Computed values

compound; space group; theory; remark; formation energy [eV per atom]
Pt3 Sn2 Sr1; P6/mmm; r2SCAN; -; -0.7
Cd1 La1 Mg1 Zn2; I-4m2; LDA; -; -0.3
Au2 In6 Pd3 Pt1; Immm; LDA; doubtful: it includes the strain energy of another functional's geometry; -0.4
Ge1 K1 Sb1; R3m; PBEsol; -; -0.3